Q: What does r2SCAN+rVV10 give for a Ge dangling bond (backed by three Si) near the interface of SiO2 on relaxed Si0.75Ge0.25(001) (0.5 Å into the Si0.75Ge0.25 from interface 2, total charge 0, reaction: Ge• + H2O → Ge-OH + H) (remark: one path at one site in one model; the released atom ends up bonded, not free; an end point may not be fully relaxed; the products have a lower arrangement; not checked against measurements)?
A: The reverse energy barrier is 0.53 eV and the ΔE_rxn is 1.25 eV.

Task: estimate the harmonic transition-state theory on r2SCAN+rVV10//rev-vdW-DF2 result for the dissociation of adsorbed N2O into NO* and N* on Ir(111) bearing 1.9 hexafluoroacetylacetonate per nm² (1.61 nm² cell, hfac: hexafluoroacetylacetonate) (remark: the same calculation in rev-vdW-DF2 missed its lab check on clean surfaces' barriers; the barrier may be far too high, as the top wasn't joined to the reactant; no saddle, as the path falls straight to the products).
Answer: log10 of the rate constant of the forward reaction in s⁻¹ at 200 °C 8.4, log10 of the rate constant of the forward reaction in s⁻¹ at 300 °C 9.3, log10 of the rate constant of the forward reaction in s⁻¹ at 400 °C 9.9, lg(k_rev/s⁻¹) at 300 °C, site-normalised, unit coverages -1.3 and base-10 logarithm of the reaction probability per incident gas molecule at 300 °C, if not blocked by the layer -1.1

Task: estimate the r2SCAN result for platinum incorporated on the silicon sublattice (Pt_Si) in ZrSiO4 (zirconium silicate) (I41/amd) (remark: the spin is unsure).
Answer: local magnetic moment on the Pt atom in charge state +1, within its PAW sphere 0.45 μB, local magnetic moment on the Pt atom in charge state -1, within its PAW sphere 0.54 μB and local magnetic moment on the Pt atom in charge state -3, within its PAW sphere 0.56 μB

Task: estimate the PBEsol on r2SCAN geometries result for an antimony substitutional (Sb_W) in W (tungsten) (Pm-3n) (most stable of the symmetry-inequivalent sites) (remark: not checked against measurements).
Answer: solution energy of Sb relative to bulk Sb 1.72 eV

Q: What does DD-PBE0 on HSE06 geometries give for tantalum incorporated on the hafnium sublattice (Ta_Hf) in o-hafnium oxide (Pca21) (charge -2, spin 1/2, about C1 symmetry, nucleus: O with 2 Hf at 2.03 to 2.10 Å and 1 Ta at 2.08 Å, 2.08 Å from the atom with the most spin) (remark: this charge is never the stable one; the electron may be partly the host's own)?
A: The Fermi contact hyperfine coupling a_iso of ¹⁷O is -1.50 MHz, the A_dip(¹⁷O) (A∥ = A_iso + 2A_dip) is -4.77 MHz, the ¹⁷O quadrupole coupling constant is 2.63 MHz and the site spin magnetisation (Voronoi-cell integration) is 0.044 electrons.

Task: estimate the PBEsol on r2SCAN geometries result for one impact of a neutral 50 eV Ar atom on α-cristobalite SiO2(101) with 4.9 single silanols per nm² (incident along the normal, aimed at a point 0.1 Å from the highest Si atom, on a line that passes 0.87 Å from O at the top and 1.68 Å from H 0.1 Å above the top, slab at 0 K, at the moment of the greatest force on the projectile) (remark: not checked against measurements; one trajectory, not a mean).
Answer: potential energy U, with U = 0 for the slab at rest and the projectile infinitely far away 15.71 eV

Task: estimate the RPBE result for Al at the coincidence-site interface formed by Ru(0001) and WC-structure TaN(0001) with N termination (one solute atom per 1.01 nm², with TaN strained 2.2% and 2.2% to fit a 16:13 surface-cell match at 13.9° rotation) (remark: not checked against measurements; an idealized interface, with no sites tried inside the TaN).
Answer: segregation energy at the most stable site, relative to a substitutional site in bulk Ru (negative = favorable segregation) -0.89 eV

Q: What does HSE06 give for lanthanum incorporated on the aluminum sublattice complexed with hafnium incorporated on the aluminum sublattice (La_Al–Hf_Al) in α-alumina (R-3c) (charge 0, spin 1/2, about C3 symmetry, nucleus: O with 4 Al at 1.85 to 1.99 Å, 3.49 Å from the atom with the most spin, mean of 3 alike)?
A: The smallest-magnitude principal value of the ¹⁷O hyperfine tensor is -1.16 MHz, the intermediate-magnitude principal value of the ¹⁷O hyperfine tensor is -1.22 MHz, the ¹⁷O principal hyperfine coupling constant (largest in magnitude) is -2.24 MHz and the core-polarization contribution to the ¹⁷O isotropic hyperfine coupling constant is 0.09 MHz.

Q: What does TASK give for nitrogen substituting for silicon with added hydrogen close to the interface between Si2N2O and Si(001) (distance from interface 1 into the Si: 3.9 Å) (remark: one site in one model; shallow levels aren't counted; includes a wider rearrangement of the stack)?
A: The preferred charge state for a Fermi level at the Si valence-band edge is 1 e and the most stable charge state for a Fermi level at the Si conduction-band edge is 0.00 e.

Task: estimate the r2SCAN-D4/SMD//B3LYP-D4 result for the aqueous cleavage of the Si-C bond of Si(OH)F2-CH2SiH3 (a cluster model of SiC or SiCO) by H3PO4 (3 further explicit waters, etchant at 1 mol/L, associative path) (remark: this method missed its lab check).
Answer: activation free energy at 25 °C (largest rise from the reactants or any earlier minimum) 145.2 kJ mol⁻¹ and log10(k_Eyring/s⁻¹) per bond at 25 °C with 1 mol/L etchant -12.6

Q: What does r2SCAN give for Ge:Cd (Fd-3m, 3.12 at.% substitutional, N_Cd = 1.4×10²¹ cm⁻³) (periodically repeated neutral dopants, lattice constants fixed at the undoped r2SCAN values, no SOC, L-point conduction band edge) (remark: not checked against measurements)?
A: The depth of the Fermi level below the VBM (pristine host, same hole density, compensating jellium) is 0.723 eV.

Task: estimate the r2SCAN+rVV10 on rescaled rev-vdW-DF2 geometries result for outward migration of hydrogen at Ti(0001) (1.9 × 10¹⁴ H atoms/cm², migration from the most favorable site 2.15–4.3 Å deep to the most favorable one no deeper than 2.15 Å) (remark: the same calculation in rev-vdW-DF2 missed its lab check; magnetic, but relaxed without spin).
Answer: overall activation energy (no ZPE) 0.54 eV